Relaxed structures from a DFT study of an ordered monolayer of the phosphonic acid C11H25O3P (R-PO(OH)2 → RPO3H* + ½ H2, R = undecyl) on bare Ag(111)

They can include metastable forms, forms that only their symmetry keeps from distorting, and reference structures, such as a clean host or a free molecule. Many lattices were held, and may come from another functional. Learned potentials proposed many of the starting structures, and made any amorphous part.

A slab (12 Ag, 11 C, 24 H, 3 O and 1 P atoms), relaxed in rev-vdW-DF2 with the first 6 atoms held:
51
Lattice="-4.3238 2.4964 0 0 -4.9927 0 0 0 42" pbc="T T F"
Ag 0 -3.328 1
Ag -1.441 -0.832 1
Ag -2.882 1.664 1
Ag -2.883 -1.664 3.354
Ag 0 -1.664 3.354
Ag -1.441 0.832 3.354
Ag -4.315 -2.489 5.723
Ag -1.449 -2.515 5.745
Ag -2.89 0.003 5.734
Ag -1.49 -0.821 8
Ag -2.878 -3.312 8.132
Ag -0.003 -3.3 8.092
O -0.333 -0.928 9.941
O -3.829 -1.042 10.424
H -2.63 0.099 10.783
P -0.4 -4.693 10.858
O -1.924 0.818 10.889
H -1.105 -2.057 12.436
H -3.308 1.887 12.513
C -0.005 -0.194 12.551
C -0.992 -1.209 13.137
H -4.291 -1.773 13.166
H -1.993 -0.744 13.223
H -3.885 0.281 14.412
H -1.727 -3.533 14.488
C -0.546 -1.716 14.51
C -1.537 -2.677 15.164
H -0.375 -0.854 15.185
H -2.515 -2.17 15.284
H -0.084 -3.699 16.4
C -1.064 -3.196 16.522
H -2.233 -0.023 16.512
H -0.876 -2.338 17.197
C -2.045 0.834 17.187
H -3.024 1.336 17.313
H -0.586 -0.189 18.417
H -2.73 -1.503 18.548
C -1.563 0.318 18.543
H -1.369 -3.816 19.214
C -2.545 -0.639 19.215
H -3.525 -0.134 19.327
H -1.106 -1.657 20.476
H -3.255 -2.957 20.584
C -2.082 -1.143 20.582
C -3.082 -2.088 21.245
H -4.058 -1.576 21.329
H -1.897 -0.28 21.25
H -1.673 -3.104 22.569
C -2.636 -2.568 22.625
H -3.374 1.74 23.075
H -2.501 -1.719 23.316

A slab (12 Ag, 11 C, 24 H, 3 O and 1 P atoms), relaxed in rev-vdW-DF2 with the first 6 atoms held:
51
Lattice="-4.3238 2.4964 0 0 -4.9927 0 0 0 42" pbc="T T F"
Ag 0 -3.328 1
Ag -1.441 -0.832 1
Ag -2.882 1.664 1
Ag -2.883 -1.664 3.354
Ag 0 -1.664 3.354
Ag -1.441 0.832 3.354
Ag -0.002 -4.991 5.733
Ag -1.437 -2.497 5.731
Ag -2.881 0.001 5.738
Ag -2.879 1.656 8.048
Ag -0.014 -3.329 8.09
Ag -1.426 -0.82 8.058
O -2.998 -3.136 10.292
O -1.434 -1.055 10.276
O -3.937 -0.784 10.628
H -3.69 0.192 10.634
P -2.648 -1.761 10.853
C -2.432 -1.947 12.639
H -1.459 -2.462 12.742
H -3.727 1.321 12.74
H -2.316 -0.944 13.088
H -0.155 -4.686 13.332
C -3.53 -2.76 13.331
H -2.157 -3.666 14.726
C -3.141 -3.157 14.756
H 0 -2.467 14.778
H -2.991 -2.252 15.376
C -4.15 0.908 15.429
H -0.806 -1.078 15.514
H -2.711 -0.065 16.714
H -0.524 -3.901 16.794
C -3.699 0.427 16.808
C -0.354 -3.038 17.467
H -3.537 1.298 17.471
H -1.341 -2.546 17.577
H -3.227 -1.549 18.716
C -4.209 -1.048 18.83
H -1.042 -0.378 18.821
H -4.028 -0.186 19.5
C -0.869 0.486 19.491
H -1.853 0.985 19.592
H -3.762 1.967 20.762
H -1.591 -1.83 20.851
C -0.416 -0.017 20.861
H -0.237 -4.147 21.531
C -1.419 -0.964 21.517
H -2.395 -0.452 21.602
H -0.011 -1.987 22.836
C -0.975 -1.452 22.895
H -1.712 -2.139 23.34
H -0.84 -0.606 23.589

A slab (12 Ag, 11 C, 24 H, 3 O and 1 P atoms), relaxed in rev-vdW-DF2 with the first 6 atoms held:
51
Lattice="-4.3238 2.4964 0 0 -4.9927 0 0 0 42" pbc="T T F"
Ag 0 -3.328 1
Ag -1.441 -0.832 1
Ag -2.882 1.664 1
Ag -2.883 -1.664 3.354
Ag 0 -1.664 3.354
Ag -1.441 0.832 3.354
Ag -1.449 -2.492 5.74
Ag -2.887 -0.001 5.733
Ag -0.003 -0.002 5.735
Ag -4.315 -0.834 8.062
Ag -1.453 -0.842 8.072
Ag -2.906 1.674 8.064
O -1.303 -0.622 10.349
O -2.867 1.452 10.296
O -0.342 -3.254 10.49
H -0.549 -2.273 10.576
P -1.622 0.782 10.846
H -3.835 -1.829 12.737
C -1.669 0.812 12.654
H -1.851 -3.124 12.922
H -2.556 0.242 12.984
C -0.381 -4.683 13.319
H -0.341 -0.794 13.27
C -0.258 -4.202 14.767
H -0.339 -3.097 14.779
H -2.424 -1.778 14.807
C -3.272 -2.106 15.441
H -1.115 0.421 15.364
H -3.199 1.782 15.494
C -3.105 -1.511 16.839
H -3.184 -0.407 16.774
H -0.943 -1.578 16.852
C -1.783 -1.88 17.508
H -3.947 -1.833 17.482
H -1.711 -2.983 17.596
H -1.662 -0.145 18.796
C -1.599 -1.247 18.887
H -3.762 1.16 18.896
H -2.442 -1.542 19.542
H -0.221 -2.73 19.644
C -0.279 -1.627 19.556
H -0.128 -4.889 20.853
H -2.245 -3.602 20.928
C -0.079 -1.001 20.936
H -0.917 -1.291 21.599
C -3.081 1.095 21.589
H -3.034 -0.008 21.658
H -2.902 -2.186 22.932
C -2.884 -3.289 22.976
H -1.922 -3.59 23.419
H -3.685 1.388 23.665

A slab (12 Ag, 11 C, 24 H, 3 O and 1 P atoms), relaxed in rev-vdW-DF2 with the first 6 atoms held:
51
Lattice="-4.3238 2.4964 0 0 -4.9927 0 0 0 42" pbc="T T F"
Ag 0 -3.328 1
Ag -1.441 -0.832 1
Ag -2.882 1.664 1
Ag -2.883 -1.664 3.354
Ag 0 -1.664 3.354
Ag -1.441 0.832 3.354
Ag -1.439 -2.499 5.736
Ag -2.88 -0.009 5.734
Ag -4.323 2.496 5.741
Ag -2.884 -3.325 8.049
Ag -0.012 -3.345 8.071
Ag -1.425 -0.837 8.089
O -4.295 -0.619 10.294
O -2.731 1.462 10.289
H -2.035 -1.863 10.633
O -1.789 -0.888 10.626
P -3.077 0.09 10.859
C -3.281 0.291 12.645
H -1.988 -2.973 12.72
H -4.258 0.8 12.747
H -3.389 -0.707 13.107
H -1.238 0.549 13.339
C -2.187 1.118 13.326
C -2.582 -3.456 14.742
H -3.564 2.049 14.698
H -1.395 -1.652 14.761
C -1.576 -2.526 15.416
H -2.742 0.64 15.372
H -0.598 -3.039 15.511
H -3.019 -1.535 16.683
C -2.036 -2.038 16.788
H -0.869 -0.217 16.79
H -2.215 -2.907 17.45
C -1.055 -1.08 17.459
H -0.074 -1.582 17.579
H -2.516 -0.072 18.695
H -0.374 -3.743 18.828
C -1.537 -0.575 18.818
C -0.558 -4.61 19.493
H -1.726 -1.438 19.484
H -3.901 -2.615 19.609
H -2.015 -3.611 20.747
C -1.032 -4.11 20.858
H -4.207 0.216 20.865
C -0.05 -3.151 21.526
H -1.208 0.017 21.525
H -3.39 -1.152 21.62
H -1.492 -2.162 22.832
C -0.517 -2.675 22.901
H -4.124 0.524 23.355
H -0.641 -3.525 23.593

A slab (28 Ag, 22 C, 48 H, 6 O and 2 P atoms), relaxed in rev-vdW-DF2 with the first 14 atoms held:
106
Lattice="-10.089 -2.4964 0 0 -4.9927 0 0 0 42" pbc="T T F"
Ag -7.206 -5.825 1
Ag -4.324 -5.825 1
Ag -8.648 -3.328 1
Ag -5.765 -3.328 1
Ag -2.882 -3.328 1
Ag 0 -3.328 1
Ag -1.441 -0.832 1
Ag -8.648 -6.657 3.354
Ag -7.206 -4.161 3.354
Ag -4.324 -4.161 3.354
Ag -1.441 -4.161 3.354
Ag -5.765 -1.664 3.354
Ag -2.883 -1.664 3.354
Ag 0 -1.664 3.354
Ag -8.677 -5.002 5.734
Ag -5.788 -5.002 5.7
Ag -2.897 -5.007 5.747
Ag -7.244 -2.503 5.699
Ag -4.351 -2.5 5.719
Ag -1.467 -2.511 5.725
Ag -0.022 -0.025 5.754
Ag -7.268 -5.857 8.029
Ag -5.789 -3.292 7.991
Ag -4.329 -5.8 8.074
Ag -8.696 -3.359 8.127
Ag -0.023 -3.352 8.091
Ag -2.924 -3.326 8.051
Ag -1.455 -0.841 8.103
O -5.745 -5.585 9.903
O -7.184 -3.458 9.977
O -3.159 -2.968 10.335
O -1.35 -1.111 10.456
P -6.38 -4.493 10.792
H -1.01 -4.493 10.782
O -0.707 -3.527 10.802
P -1.881 -2.438 11.002
H -4.47 -3.419 11.123
H -7.925 -6.127 11.427
O -5.266 -3.766 11.658
H -9.042 -3.866 11.911
C -7.439 -5.313 11.997
H -3.25 -5.41 12.523
H -6.768 -5.794 12.73
C -8.498 -4.444 12.68
C -2.163 -2.287 12.779
H -4.278 -1.798 12.9
H -9.239 -5.128 13.13
C -3.308 -1.33 13.143
H -2.346 -3.299 13.186
H -1.213 -1.93 13.211
H -7.278 -2.772 13.349
H -9.734 -7.214 13.668
C -7.992 -3.499 13.772
H -4.507 -4.184 14.365
C -9.164 -2.777 14.441
H -7.427 -4.072 14.532
C -3.26 -0.945 14.623
H -2.302 -5.42 14.828
H -9.864 -3.536 14.842
H -5.371 -5.599 14.973
C -4.417 -5.04 15.062
H -8.112 -6.027 15.196
H -3.248 -1.862 15.246
H -0.514 -3.146 15.457
C -8.787 -6.818 15.576
C -10.017 -6.182 16.228
H -5.494 -2.775 16.231
H -8.208 -2.375 16.342
C -4.252 -4.527 16.492
H -0.594 -4.49 16.598
H -3.29 -3.981 16.569
H -6.343 -4.165 16.92
H -9.047 -4.411 17.019
C -5.384 -3.61 16.951
H -4.169 -5.386 17.186
H -1.454 -1.602 17.249
C -9.701 -5.229 17.381
C -0.868 -2.141 18.021
H -6.421 -6.291 18.08
H -9.114 -5.766 18.15
C -5.173 -3.043 18.355
H -1.52 -2.965 18.37
H -4.215 -2.487 18.384
H -10.031 -2.859 18.843
H -7.261 -2.683 18.787
C -6.305 -2.123 18.81
H -2.434 -5.08 19.058
H -5.061 -3.876 19.077
C -0.584 -1.197 19.19
C -1.853 -0.63 19.828
H -7.375 -4.808 19.925
H -10.082 -4.228 19.961
H -5.153 -5.956 20.229
C -6.1 -1.538 20.207
H -2.496 -1.467 20.16
H -8.193 -6.206 20.631
C -7.249 -5.628 20.657
H -0.933 -3.848 20.704
H -5.974 -2.361 20.936
C -1.569 -4.696 21.009
H -2.497 -4.281 21.435
H -1.041 -5.233 21.815
C -7.045 -5.046 22.054
H -6.113 -4.459 22.106
H -7.875 -4.383 22.345
H -6.973 -5.846 22.809

A slab (28 Ag, 22 C, 48 H, 6 O and 2 P atoms), relaxed in rev-vdW-DF2 with the first 14 atoms held:
106
Lattice="-10.089 -2.4964 0 0 -4.9927 0 0 0 42" pbc="T T F"
Ag -7.206 -5.825 1
Ag -4.324 -5.825 1
Ag -8.648 -3.328 1
Ag -5.765 -3.328 1
Ag -2.882 -3.328 1
Ag 0 -3.328 1
Ag -1.441 -0.832 1
Ag -8.648 -6.657 3.354
Ag -7.206 -4.161 3.354
Ag -4.324 -4.161 3.354
Ag -1.441 -4.161 3.354
Ag -5.765 -1.664 3.354
Ag -2.883 -1.664 3.354
Ag 0 -1.664 3.354
Ag -8.668 -4.991 5.716
Ag -5.789 -5.008 5.723
Ag -2.909 -5.002 5.738
Ag -4.349 -2.521 5.747
Ag -1.481 -2.499 5.696
Ag -0.023 -0.015 5.706
Ag -7.227 -2.509 5.756
Ag -0.005 -3.289 7.962
Ag -1.5 -0.863 8.047
Ag -7.245 -5.824 8.056
Ag -4.345 -5.847 8.087
Ag -2.931 -3.359 8.118
Ag -8.665 -3.302 8.111
Ag -5.782 -3.338 8.092
O -1.327 -3.3 9.907
O -0.057 -0.542 9.962
O -7.488 -5.398 10.337
O -5.603 -3.616 10.453
O -5.037 -6.047 10.723
H -5.335 -2.027 10.736
P -0.652 -4.377 10.786
P -6.174 -4.932 10.982
H -8.814 -5.874 11.18
H -2.661 -5.458 11.263
O -9.615 -6.221 11.702
C -1.911 -4.979 11.92
H -2.406 -4.087 12.347
H -7.843 -3.186 12.454
H -0.871 -1.773 12.592
C -6.443 -4.834 12.764
H -3.331 -2.077 12.931
H -7.09 -5.688 13.022
C -1.486 -0.962 13.02
C -7.098 -3.516 13.201
H -6.318 -2.734 13.239
H -5.478 -4.99 13.278
C -2.731 -1.544 13.696
H -0.856 -0.442 13.765
H -3.373 -5.705 14.049
H -8.881 -6.785 14.399
H -8.642 -4.333 14.462
H -4.246 -3.657 14.62
C -7.779 -3.648 14.564
H -1.762 -3.285 14.557
C -2.455 -2.479 14.87
C -8.248 -2.316 15.142
H -7.369 -6.655 15.312
H -7.088 -4.132 15.28
C -3.739 -3.093 15.428
H -4.441 -2.283 15.71
H -1.93 -1.923 15.673
H -10.063 -5.579 16.349
H -5.261 -5.261 16.304
H -9.914 -3.099 16.276
H -2.793 -4.801 16.365
C -9.017 -2.473 16.451
C -3.525 -4.012 16.629
C -9.44 -6.137 17.072
C -4.817 -4.66 17.123
H -8.543 -5.511 17.244
H -8.397 -3.036 17.177
H -5.559 -3.869 17.351
H -3.064 -3.435 17.454
H -6.334 -1.843 18.01
H -3.874 -1.331 18.137
H -1.008 -4.434 18.214
H -1.166 -1.912 18.295
C -4.631 -5.544 18.354
C -0.115 -3.803 18.385
C -5.924 -6.207 18.826
H -6.687 -5.429 19.019
C -0.537 -2.477 19.012
H -9.576 -6.858 19.105
H -4.21 -4.936 19.179
H -9.728 -4.347 19.178
H -7.468 -3.362 19.755
H -4.974 -2.837 19.891
C -5.743 -2.065 20.083
H -2.219 -3.216 20.161
C -1.289 -2.636 20.332
H -2.247 -0.702 20.301
C -7.037 -2.729 20.55
H -7.796 -1.974 20.817
H -5.339 -1.428 20.892
H -0.68 -3.244 21.03
C -1.638 -1.307 20.997
H -0.708 -0.731 21.16
H -6.873 -3.367 21.434
H -3.319 -2.031 22.184
C -2.378 -1.472 22.322
H -2.629 -5.491 22.773
H -1.767 -2.031 23.05

A slab (28 Ag, 22 C, 48 H, 6 O and 2 P atoms), relaxed in rev-vdW-DF2 with the first 14 atoms held:
106
Lattice="-10.089 -2.4964 0 0 -4.9927 0 0 0 42" pbc="T T F"
Ag -7.206 -5.825 1
Ag -4.324 -5.825 1
Ag -8.648 -3.328 1
Ag -5.765 -3.328 1
Ag -2.882 -3.328 1
Ag 0 -3.328 1
Ag -1.441 -0.832 1
Ag -8.648 -6.657 3.354
Ag -7.206 -4.161 3.354
Ag -4.324 -4.161 3.354
Ag -1.441 -4.161 3.354
Ag -5.765 -1.664 3.354
Ag -2.883 -1.664 3.354
Ag 0 -1.664 3.354
Ag -8.669 -5.005 5.703
Ag -2.907 -5.019 5.714
Ag -7.221 -2.513 5.729
Ag -1.475 -2.524 5.713
Ag -0.023 -0.017 5.713
Ag -5.781 -4.978 5.761
Ag -4.36 -2.489 5.755
Ag -7.23 -5.801 8.019
Ag -8.693 -3.35 8.038
Ag -2.888 -3.328 8.021
Ag -1.425 -0.905 8.047
Ag -4.35 -5.835 8.116
Ag -0.019 -3.386 8.065
Ag -5.789 -3.306 8.17
O -3.485 -4.483 9.935
O -7.826 -5.937 10.235
O -5.957 -2.741 10.435
O -1.651 -1.249 10.395
H -8.128 -4.334 10.586
O -8.445 -3.37 10.551
P -2.329 -4.945 10.841
H -1.484 -2.841 10.792
O -1.202 -3.811 10.894
P -7.32 -2.246 10.88
H -3.818 -5.862 12.421
H -8.993 -5.539 12.435
H -4.152 -3.313 12.38
C -2.99 -5.134 12.512
C -7.383 -1.974 12.671
H -6.541 -6.282 12.884
H -9.518 -7.089 13.065
C -8.707 -6.342 13.136
C -3.485 -3.812 13.108
H -2.212 -0.604 13.147
H -7.165 -2.926 13.19
H -2.619 -3.142 13.264
H -10 -4.141 14.122
H -5.158 -4.574 14.244
C -4.225 -4.006 14.433
H -5.053 -2.009 14.404
C -8.637 -5.756 14.547
H -7.742 -5.106 14.623
H -0.691 -3.063 14.83
C -9.873 -4.926 14.894
H -3.623 -4.636 15.116
C -4.566 -2.688 15.126
H -8.494 -6.559 15.297
H -3.627 -2.181 15.424
H -0.999 -5.097 15.77
H -6.417 -3.333 16.036
H -6.231 -5.821 16.325
C -9.806 -4.266 16.272
H -8.877 -3.666 16.342
C -5.468 -2.852 16.348
H -1.848 -1.475 16.489
C -0.92 -0.875 16.562
C -5.781 -1.532 17.05
H -9.723 -5.044 17.056
H -4.998 -3.55 17.066
H -4.833 -6.054 17.376
H -2.172 -3.537 17.387
C -0.876 -5.183 17.927
H -7.664 -2.141 17.922
H -10.043 -7.072 18.005
H -3.011 -4.917 18.099
H -7.445 -4.643 18.227
C -2.096 -4.3 18.187
C -6.711 -1.682 18.253
H -0.802 -0.957 18.723
C -7.007 -5.351 18.955
H -6.271 -2.393 18.975
H -3.451 -2.027 18.999
H -6.052 -4.894 19.283
C -2.089 -3.609 19.55
H -1.199 -2.956 19.629
H -4.235 -3.447 19.695
H -8.88 -5.974 19.844
C -3.353 -2.786 19.798
H -8.728 -3.474 20.048
C -7.94 -5.48 20.159
H -1.98 -4.368 20.349
C -8.273 -4.137 20.806
H -7.485 -6.151 20.913
H -7.334 -3.641 21.116
C -3.387 -2.103 21.164
H -4.303 -1.502 21.293
H -2.524 -1.431 21.296
H -0.073 -2.237 21.722
C -9.209 -4.258 22.008
H -3.356 -2.845 21.979
H -9.443 -3.273 22.441
H -8.758 -4.876 22.802

A slab (28 Ag, 22 C, 48 H, 6 O and 2 P atoms), relaxed in rev-vdW-DF2 with the first 14 atoms held:
106
Lattice="-10.089 -2.4964 0 0 -4.9927 0 0 0 42" pbc="T T F"
Ag -7.206 -5.825 1
Ag -4.324 -5.825 1
Ag -8.648 -3.328 1
Ag -5.765 -3.328 1
Ag -2.882 -3.328 1
Ag 0 -3.328 1
Ag -1.441 -0.832 1
Ag -8.648 -6.657 3.354
Ag -7.206 -4.161 3.354
Ag -4.324 -4.161 3.354
Ag -1.441 -4.161 3.354
Ag -5.765 -1.664 3.354
Ag -2.883 -1.664 3.354
Ag 0 -1.664 3.354
Ag -8.66 -5.013 5.697
Ag -2.911 -4.99 5.738
Ag -7.21 -2.521 5.723
Ag -1.477 -2.499 5.716
Ag -0.025 -0.016 5.701
Ag -5.786 -5.004 5.756
Ag -4.351 -2.515 5.759
Ag -7.243 -5.857 8.038
Ag -8.714 -3.374 8.014
Ag -0.033 -3.355 8.032
Ag -4.347 -5.821 8.053
Ag -5.784 -3.353 8.14
Ag -2.882 -3.328 8.106
Ag -1.435 -0.832 8.072
O -7.912 -6.346 10.207
O -4.138 -5.932 10.235
O -6.099 -3.234 10.4
O -2.361 -2.856 10.366
H -8.279 -4.719 10.548
O -8.598 -3.759 10.526
H -1.977 -4.483 10.721
O -1.679 -0.456 10.723
P -7.43 -2.669 10.847
P -2.897 -1.517 10.893
H -9.053 -5.929 12.446
H -4.418 -4.829 12.617
C -7.484 -2.415 12.637
H -4.05 -2.403 12.733
C -3.243 -1.652 12.663
H -6.634 -1.745 12.866
H -9.63 -2.513 12.978
C -8.805 -6.781 13.105
H -7.285 -3.38 13.14
H -2.357 -2.07 13.174
C -3.684 -5.315 13.289
H -2.816 -4.632 13.348
H -0.049 -2.173 14.196
C -8.744 -6.277 14.546
H -5.187 -6.149 14.599
H -5.34 -3.593 14.594
H -7.848 -5.633 14.662
C -4.303 -5.487 14.678
C -9.981 -5.473 14.944
H -0.791 -3.623 14.891
H -8.603 -2.132 15.246
C -4.722 -4.163 15.316
H -3.594 -1.019 15.346
H -3.824 -3.541 15.498
H -1.171 -0.741 15.937
C -9.874 -4.849 16.333
H -6.412 -4.933 16.421
H -8.967 -4.214 16.374
H -6.488 -2.404 16.532
C -5.505 -4.331 16.618
H -1.907 -2.155 16.705
C -1.003 -1.514 16.714
H -9.722 -5.644 17.089
H -4.905 -4.918 17.337
C -5.91 -3.006 17.261
H -5.001 -2.413 17.483
H -2.333 -4.28 17.67
H -10.081 -2.67 18.079
C -0.879 -0.837 18.078
H -7.651 -3.748 18.308
H -7.686 -6.231 18.493
H -2.996 -5.705 18.48
C -2.12 -5.026 18.461
C -6.73 -3.178 18.539
H -0.685 -1.604 18.853
C -7.109 -1.858 19.208
H -6.164 -3.802 19.256
H -6.189 -6.275 19.43
H -3.534 -2.845 19.4
C -2.006 -4.317 19.809
H -1.153 -3.611 19.782
H -4.12 -4.285 20.238
C -3.28 -3.567 20.199
H -8.817 -2.645 20.28
H -8.94 -5.129 20.402
C -7.917 -2.036 20.493
H -1.762 -5.058 20.594
C -8.345 -5.71 21.133
H -7.323 -2.621 21.222
H -7.448 -5.098 21.342
C -3.169 -2.837 21.537
H -2.332 -2.119 21.529
H -4.09 -2.277 21.771
H -10.067 -6.48 22.23
C -9.15 -5.898 22.419
H -2.987 -3.546 22.362
H -9.45 -4.933 22.857
H -8.562 -6.443 23.176

A slab (28 Ag, 22 C, 48 H, 6 O and 2 P atoms), relaxed in rev-vdW-DF2 with the first 14 atoms held:
106
Lattice="-10.089 -2.4964 0 0 -4.9927 0 0 0 42" pbc="T T F"
Ag -7.206 -5.825 1
Ag -4.324 -5.825 1
Ag -8.648 -3.328 1
Ag -5.765 -3.328 1
Ag -2.882 -3.328 1
Ag 0 -3.328 1
Ag -1.441 -0.832 1
Ag -8.648 -6.657 3.354
Ag -7.206 -4.161 3.354
Ag -4.324 -4.161 3.354
Ag -1.441 -4.161 3.354
Ag -5.765 -1.664 3.354
Ag -2.883 -1.664 3.354
Ag 0 -1.664 3.354
Ag -8.686 -5.004 5.745
Ag -5.799 -5.001 5.718
Ag -2.91 -5.008 5.712
Ag -0.026 -4.993 5.73
Ag -7.229 -2.516 5.743
Ag -4.362 -2.503 5.719
Ag -1.46 -2.518 5.71
Ag -7.243 -5.833 8.047
Ag -2.945 -3.364 8.049
Ag -1.543 -0.841 8.017
Ag -4.354 -5.85 8.073
Ag -0.06 -3.377 8.115
Ag -8.663 -3.336 8.062
Ag -5.778 -3.332 8.097
O -1.085 -2.158 9.91
O -9.476 -2.724 10.113
O -7.152 -5.424 10.277
O -5.323 -3.592 10.48
O -4.706 -6.016 10.744
H -4.996 -1.997 10.766
P -0.178 -1.317 10.849
P -5.874 -4.927 10.973
H -8.516 -5.124 11.083
O -9.294 -4.785 11.647
H -1.98 -4.993 11.658
C -1.215 -0.627 12.154
H -2.459 -2.384 12.314
H -7.382 -6.727 12.45
C -6.27 -4.879 12.734
H -0.588 -4.948 12.768
H -7.045 -4.098 12.822
C -1.861 -1.741 12.987
C -6.817 -6.221 13.255
H -5.392 -4.533 13.304
H -1.067 -2.386 13.407
H -5.975 -1.896 13.514
H -3.561 -5.606 13.713
H -8.808 -2.903 14.11
C -2.753 -1.246 14.124
H -8.572 -5.366 14.152
H -3.895 -3.07 14.171
C -7.75 -6.041 14.454
H -2.173 -0.6 14.812
C -3.352 -2.424 14.891
C -8.339 -2.365 14.958
H -7.217 -5.532 15.281
H -2.528 -3.054 15.285
H -7.526 -3.023 15.322
H -0.126 -4.059 15.676
H -5.113 -1.421 15.658
H -0.278 -1.583 15.833
H -5.387 -3.917 15.946
C -4.292 -2.058 16.037
C -9.373 -7.162 16.066
C -9.912 -3.477 16.643
C -4.875 -3.3 16.711
H -3.752 -1.444 16.783
H -8.927 -6.562 16.884
H -9.067 -4.082 17.027
H -4.045 -3.93 17.089
H -1.697 -5.169 17.373
H -6.688 -2.396 17.476
H -1.836 -2.685 17.59
H -6.873 -4.907 17.706
C -0.844 -0.769 17.761
C -5.848 -3.01 17.853
C -1.361 -2.067 18.376
C -6.396 -4.286 18.491
H -5.345 -2.395 18.622
H -0.388 -0.147 18.556
H -0.504 -2.662 18.745
H -5.552 -4.892 18.878
H -3.217 -1.26 19.149
H -8.236 -3.425 19.241
H -8.437 -5.926 19.405
H -3.337 -3.762 19.38
C -2.351 -1.845 19.519
C -7.399 -4.044 19.618
C -7.957 -5.338 20.21
C -2.851 -3.141 20.155
H -1.877 -1.215 20.297
H -6.919 -3.452 20.42
H -1.984 -3.727 20.512
H -7.119 -5.96 20.576
H -9.799 -4.478 21.002
H -4.688 -2.302 20.982
C -8.954 -5.099 21.342
C -3.822 -2.901 21.311
H -9.367 -6.045 21.728
H -4.206 -3.848 21.725
H -3.332 -2.349 22.13
H -8.476 -4.573 22.185

A slab (16 Ag, 11 C, 24 H, 3 O and 1 P atoms), relaxed in rev-vdW-DF2 with the first 8 atoms held:
55
Lattice="-5.7651 0 0 0 -4.9927 0 0 0 42" pbc="T T F"
Ag -2.882 -3.328 1
Ag 0 -3.328 1
Ag -4.324 -0.832 1
Ag -1.441 -0.832 1
Ag -4.324 -4.161 3.354
Ag -1.441 -4.161 3.354
Ag -2.883 -1.664 3.354
Ag 0 -1.664 3.354
Ag -2.893 -4.988 5.741
Ag -0.004 -4.982 5.726
Ag -4.324 -2.479 5.703
Ag -1.441 -2.475 5.725
Ag -5.757 -3.349 8.01
Ag -2.871 -3.314 8.051
Ag -4.317 -0.822 8.086
Ag -1.478 -0.799 8.075
O -5.009 -2.333 9.979
O -1.105 -0.571 10.378
H -1.24 -3.943 10.848
P -0.392 -1.838 10.875
O -1.502 -2.981 11.021
H -4.577 -4.622 11.887
H -3.451 -0.97 12.107
C -5.516 -1.497 12.525
C -4.351 -0.495 12.54
H -5.218 -2.455 12.986
H -0.604 -1.111 13.113
H -3.043 -3.177 13.397
H -1.972 -4.517 13.778
C -4.08 -0.006 13.964
C -2.911 -4.023 14.098
H -4.998 -4.513 14.353
H -3.908 -0.878 14.626
H -1.72 -1.674 15.015
H -0.649 -3.021 15.41
C -2.756 -3.501 15.528
C -1.594 -2.526 15.71
H -3.699 -3.004 15.833
H -2.634 -4.356 16.221
H -0.406 -0.181 16.577
H -5.109 -1.53 16.986
C -1.452 -1.991 17.135
C -0.28 -1.02 17.289
H -2.393 -1.487 17.432
H -1.329 -2.837 17.839
H -4.821 -3.661 18.114
H -3.768 -0.029 18.498
C -0.108 -0.463 18.702
C -4.686 -4.498 18.824
H -1.036 -4.933 19.01
H -5.744 -1.299 19.415
C -4.487 -3.953 20.237
H -3.644 -3.245 20.282
H -5.388 -3.425 20.59
H -4.281 -4.768 20.95

A slab (16 Ag, 11 C, 24 H, 3 O and 1 P atoms), relaxed in rev-vdW-DF2 with the first 8 atoms held:
55
Lattice="-5.7651 0 0 0 -4.9927 0 0 0 42" pbc="T T F"
Ag -2.882 -3.328 1
Ag 0 -3.328 1
Ag -4.324 -0.832 1
Ag -1.441 -0.832 1
Ag -4.324 -4.161 3.354
Ag -1.441 -4.161 3.354
Ag -2.883 -1.664 3.354
Ag 0 -1.664 3.354
Ag -5.763 -4.982 5.729
Ag -2.873 -4.988 5.741
Ag -4.326 -2.475 5.727
Ag -1.442 -2.479 5.705
Ag -0.009 -3.348 8.017
Ag -2.895 -3.314 8.052
Ag -4.289 -0.799 8.077
Ag -1.45 -0.821 8.088
O -0.757 -2.327 9.986
O -4.656 -0.567 10.378
H -4.524 -3.939 10.849
P -5.371 -1.832 10.88
O -4.264 -2.978 11.028
H -1.182 -4.613 11.881
H -2.307 -0.957 12.13
C -0.238 -1.481 12.532
C -1.402 -0.477 12.547
H -0.534 -2.436 13.001
H -5.147 -1.093 13.112
H -2.712 -3.156 13.388
H -3.769 -4.496 13.806
C -1.657 -4.964 13.969
C -2.829 -3.991 14.104
H -0.735 -4.47 14.339
H -1.817 -0.835 14.643
H -4.023 -1.638 15.007
H -5.077 -2.989 15.435
C -2.964 -3.449 15.528
C -4.131 -2.482 15.714
H -2.02 -2.939 15.811
H -3.068 -4.294 16.235
H -5.332 -0.139 16.569
H -0.605 -1.492 17.019
C -4.256 -1.929 17.135
C -5.434 -0.968 17.296
H -3.316 -1.411 17.408
H -4.359 -2.767 17.852
H -0.921 -3.619 18.109
H -1.938 0 18.547
C -5.585 -0.389 18.703
C -1.021 -4.445 18.838
H -4.66 -4.837 18.98
H -5.681 -1.215 19.433
C -1.196 -3.875 20.245
H -2.051 -3.18 20.297
H -0.295 -3.324 20.564
H -1.369 -4.678 20.979
